{"formula": "Pd-Sn-Pb compound Pd8Sn3Pb", "sg": "Pm, No. 6", "case": "-3% uniaxial strain along [100]", "xc": "r²SCAN", "volume [Å³/atom]": 17.0}
{"formula": "SrCaCoMoO6", "sg": "P42/m, No. 84", "xc": "r²SCAN", "volume [Å³/atom]": 11.9}
{"formula": "LaHfNO2", "sg": "Pmma, No. 51", "xc": "r²SCAN", "volume [Å³/atom]": 14.0}
{"formula": "Ti3MoPb2", "sg": "Cmmm", "xc": "HSE06", "volume [Å³/atom]": 18.3}
{"formula": "Sc4In3N7 (scandium indium nitride)", "sg": "I4/mmm, No. 139", "xc": "PET-OMAD-S (machine-learned potential)", "volume [Å³/atom]": 11.8}
{"formula": "ordered Zr0.75Ti0.25O2", "sg": "P-43m, No. 215", "case": "+1.2% biaxial strain in the (001) plane", "xc": "r²SCAN", "volume [Å³/atom]": 11.1}
{"formula": "Sc-Au-Tl compound Sc2AuTl", "sg": "P4/mmm, No. 123", "xc": "HISS+SOC", "volume [Å³/atom]": 21.1}
{"formula": "HfFe2Ge", "sg": "Fm-3m", "xc": "r²SCAN", "volume [Å³/atom]": 13.0}